{"compound": "fragmentation of surface-bound Mo(CO)5 into surface-bound Mo(CO)4 and CO on the silicon-terminated (10-11) face of MoSi2 in its hexagonal form", "method": "optB88-vdW//rev-vdW-DF2", "remark": "this method puts whole depositions too far uphill; the surface itself rearranges", "reaction energy with each species adsorbed separately [eV]": -0.61}
{"compound": "gas-phase dissociative electron attachment e⁻ + 1,2,4,5-C6H2F4 → C6HF4 (SMILES Fc1[c]c(F)c(F)cc1F) + H⁻", "system": "parent molecule: 1,2,4,5-tetrafluorobenzene", "method": "ωB97M-V//ωB97X-D3(BJ)", "remark": "not checked against measurements", "thermochemical threshold at 0 K [eV]": 4.32}
{"compound": "gas-phase dissociative electron attachment e⁻ + GeMe2(tBu) → GeMe(tBu)⁻ + CH3", "method": "r²SCAN-D4//ωB97X-D3(BJ)", "remark": "not checked against measurements", "thermochemical threshold at 0 K [eV]": 1.23}
{"compound": "clean monoclinic HfO2(-111) surface", "system": "surface Hf atom (bonded to 6 O, and to Cl of the adsorbate; 1.4 Å below the adsorbate-free surface's top heavy atom; one of 3 alike) beside the adsorbed product of the step HfCl4 → HfCl3* + Cl*, areal coverage of 0.76 per square nanometer", "method": "PBEsol ΔSCF on r²SCAN+rVV10 geometries", "remark": "its lab check passed, but had no case like this; the product may have lower forms; less sure for a transition metal in a compound", "Hf 4f7/2 CLS relative to the substrate component [eV]": 0.07}
{"compound": "SiO2 (amorphous, 4.1 surface OH per nm²)", "system": "C atom (in a molecule with no bond to the surface; bonded to 2 H, N and C; one of 4 alike) of intact adsorbed Zr(NEtMe)4, areal coverage of 0.69 per square nanometer", "method": "PBEsol ΔSCF on r²SCAN+rVV10 geometries", "remark": "not checked against measurements; one small patch, and a learned potential made the glass; the surface is metastable, as it has a lower form; at best metastable, as a reacted form is lower", "core-level C 1s binding-energy shift (relative to C bonded to 2 H, N and C in gaseous Zr(NEtMe)4) [eV]": 0.07}
{"compound": "tetragonal Ru2Al3", "space_group": "I4/mmm, No. 139", "system": "migration of the O interstitial, transport along [001], the axis of lowest mobility", "method": "PBEsol + harmonic transition-state theory on rescaled r²SCAN geometries and vibrations", "remark": "not checked against measurements", "log10 of the diffusion coefficient in m²/s at 100 °C": -36.4, "log10 of the diffusion coefficient in m²/s at 400 °C": -22.8, "log10 of the diffusion coefficient in m²/s at 800 °C": -16.5, "apparent activation energy of the diffusion coefficient at 400 °C [eV]": 2.25, "log10 D0 (D0 in m²/s, T = 400 °C)": -5.9}
{"compound": "beta-Si3N4", "space_group": "P63/m", "system": "P on Si's site next to P on Si's site, charge -1, spin 1/2, about C1 symmetry, nucleus: P with 2 N at 1.73 to 1.76 Å, part of the defect and with the most spin", "method": "PBEsol on HSE06 geometries", "remark": "this charge is never the stable one; the isotropic part lacks core polarization; in a test radical the isotropic part was over 25% off the all-electron value", "³¹P isotropic hyperfine interaction a_iso [MHz]": 238, "³¹P dipolar HFC A_dip (A∥ = A_iso + 2A_dip) [MHz]": 237}
{"compound": "hydroxylated monoclinic ZrO2(-111) with 4.5 bridging OH/nm²", "system": "reaction O-H* + SiH(NMe2)3 → O-SiH(NMe2)2* + HNMe2 (first ligand exchange), 1.33 nm² slab cell", "method": "r²SCAN+rVV10", "remark": "not checked against measurements", "overall reaction energy, from separated reactants to separated products [eV]": -0.65, "overall reaction energy at the best site found, separated reactants to separated products [eV]": -1.59, "energy of reaction from isolated reactants to adsorbed products, before any product desorbs [eV]": -1.22, "desorption energy of the gas-phase product [eV]": 0.58}
{"compound": "am-InGaZnO4", "system": "H atom (neighbours Zn at 1.75 Å (which has 3 O), In at 2.13 Å (5 O); nearest O at 2.59 and 2.70 Å; H at 1.91 Å) at an O vacancy holding two H (charge +1; as two H on metals; the missing O was bonded to 3 In and 1 Zn; nearest metals Zn at 1.7 Å, In at 2.3 Å, In at 2.3 Å, In at 2.5 Å and Zn at 3.0 Å)", "method": "r2SCAN meta-GGA", "remark": "a learned potential made the glass; the structure isn't a minimum in HSE06; this form is never the stable one in HSE06", "Fermi contact term of the ¹H hyperfine interaction [MHz]": 528, "smallest-magnitude principal value of the ¹H hyperfine tensor [MHz]": 526, "¹H HFCC (intermediate-magnitude principal component) [MHz]": 528, "¹H hyperfine interaction along the principal axis of strongest coupling [MHz]": 531}
{"compound": "the aqueous conversion of [Bi(CH3N5)(OH)(H2O)5]²⁺ (distorted pentagonal bipyramidal, singlet, ligand bound by 1 ring N, protonated at ring N) to [Bi(CH3N5)(OH)(H2O)3]²⁺ (square pyramidal, singlet, ligand bound by 1 ring N, protonated at ring N)", "system": "balanced by liquid water; ligand, in any protonation state: 5-aminotetrazolate", "method": "ωB97M-V/SMD//B3LYP-D4 with no outer waters", "remark": "not checked against measurements", "standard Gibbs free energy change at 25 °C [kJ/mol]": -7.7}
{"compound": "am-Ga2O3", "system": "Ga atom (neighbours O at 1.88, 1.89, 1.95, 1.98 and 2.04 Å; nearest metal Ga at 2.84 Å; 3.56 Å from the defect) at an O vacancy (charge +1; the missing O was bonded to 3 Ga; nearest metals Ga at 1.8 Å, Ga at 1.8 Å, Ga at 1.9 Å, Ga at 3.4 Å and Ga at 3.5 Å)", "method": "LAK on r²SCAN geometries", "remark": "not checked against measurements; a learned potential made the glass; the isotropic part lacks core polarization; this form is never the stable one in HSE06", "isotropic hyperfine coupling a_iso of gallium-69 [MHz]": 31.0, "principal ⁶⁹Ga hyperfine coupling constant of smallest magnitude [MHz]": 28.6, "principal ⁶⁹Ga HFCC (middle in magnitude) [MHz]": 29.0, "principal value of A(⁶⁹Ga) with the largest magnitude [MHz]": 35.4}
{"compound": "adsorbed CHCHCHCHC on Ru(0001)", "method": "rev-vdW-DF2", "remark": "this method missed its lab check", "E_form using CH4 gas and H2 gas as references [eV]": 3.59}